monoclinic Al$_{2}$B$_{2}$As$_{3}$Sb(010) in #8, 3.7 Å film by DFT (PBEsol) -> average nearest-neighbour interatomic distance 2.132 Å, slab thickness between the outermost nuclei 2.869 Å, smallest interatomic separation 1.973 Å
GaAlPSb in R3m, (11-20) surface, 8.3 Å film by DFT (PBE) -> theoretical minimum direct band gap 1.150 eV
In2GaSeS3 in P3m1, sheet, 1 layer by r²SCAN+rVV10 -> DOS within ~0.2 eV of E$_{F}$ 0.421 states/eV per atom
monoclinic BiSb$_{3}$Se$_{3}$Te$_{3}$ in #8, P atom occupying a Te lattice site ($\mathrm{P_{Te}}$) (site 3 of 3), 1 in 9 by r²SCAN+D3(BJ) -> energy of substitution 1.1 eV